DFT results

intermetallic Hf3Cu2Zn in P4/mmm, no. 123 | r2SCAN+SOC | net magnetization 0.26 μ_B/atom